Computed values

crystal & symmetry & case & theory & remark & result \\
\hline
free-standing (112) slab of tetragonal (P42/nmc) HfO₂ with 8 cation layers & - & indexed on a 3.6 × 3.6 × 5.2 Å cell, with 1 NH3 taken up on each face per 36 Å² cell & r2SCAN+rVV10 & not checked against measurements; it may have no barrier to the lower form; only metastable & E − E_min (E_min: lowest energy found for this film) 24 meV per cation \\
amorphous indium gallium zinc oxide with an atomic ratio of In:Ga:Zn = 1:3:6 & - & Zn atom (bonded to 4 O; 3.60 Å from the defect) at interstitial H (charge -1; as H on metal; nearest metals Zn at 1.6 Å, Zn at 1.9 Å, Zn at 2.7 Å, Ga at 2.9 Å and Zn at 3.3 Å) & r2SCAN & such values missed their lab check; a learned potential made the glass; usually not the lowest form at this charge; includes a lasting rearrangement of the glass & ⁶⁷Zn quadrupole coupling constant (C_Q) 27.4 MHz; asymmetry parameter of the nuclear quadrupole interaction 0.36 \\
the reaction TiCpCl3* → Ti(cyclo[CCHCHCHCH])Cl3* + H* on Al-terminated γ-TiAl(110) precovered with 7.3 CH3 per nm² & - & 1.37 nm² cell & optB88-vdW//rev-vdW-DF2 & the same calculation in rev-vdW-DF2 missed its lab check on clean surfaces' barriers; the surface itself rearranges; the layer rearranges into a lower form than its reference; the barrier may be too high, as the path starts above the reactants' lowest state; counts from the reactant's rearranged layer; the top may be too high, as its layer is in a higher form than the reactant's; a lower path, on which other bonds change too, may exist & forward barrier Ea,fwd, referenced to the adsorbed reactant 2.84 eV \\
LaAlO₃ (amorphous) & - & reaction La-O + CH3OH → La-OCH3 + H-O of one molecule with one La-O bond, at one 2.33 Å bond picked as typical, with the attacked La bonded to 7 O, and the leaving O to 1 Al and 2 La at angles of 98° and 131° to the bond & rev-vdW-DF2 on r2SCAN+rVV10 geometries & barely checked against measurements; a learned potential made the glass; other bonds change too; probably about 0.2 eV too low, to judge by coupled cluster on molecules; the search is unsure in glasses with a metal; the attacked bond doesn't fully break; a higher saddle may lie on the way & E_act with respect to the molecule's most favorable state next to the bond 0.90 eV \\
gaseous BMe2(NMe3) & - & name: dimethyl(trimethylamine)boron & binary-encounter-Bethe (BEB) theory on Hartree-Fock orbitals with an ωB97M-V threshold & this method missed its lab check & maximum total electron ionization cross section σ_max 19.4 Å² \\
titanium(III) nitride & Fm3̄m & (7 11 9) surface plane, unreconstructed, vicinal to N-ended (111), second lowest-energy edge termination in PBEsol at midway chemical potentials, whose least coordinated atom is N with 2 neighbours, stoichiometric & PBEsol & not checked against measurements & workfunction 6.62 eV \\
copper & Fm3̄m & random substitution of copper by sulfur, 12.0 per 100 lattice sites & PBEsol & - & atomic RMSD from ideal lattice sites 0.17 Å; maximum principal strain relative to the perfect crystal at equal volume, in any cell, ±2 percentage points 0.9 % \\
amorphous In-Ga-Zn oxide (In:Ga:Zn = 2:1:2) & - & O atom (bonded to 1 In and 2 Ga; 2.80 Å from the defect) at an O vacancy with one H 2.2 Å away (charge -1; as H on metal; the missing O was bonded to 2 In and 1 Zn; the metals nearest to the vacant site are Zn at 1.7 Å, In at 2.0 Å, In at 2.4 Å, Zn at 2.9 Å and Ga at 3.5 Å) & HSE06 on r2SCAN geometries & such values missed their lab check; a learned potential made the glass; metals trap two of the electrons, and in HSE06 such forms are almost never as stable as charge +1 & NQCC C_Q for ¹⁷O 5.66 MHz \\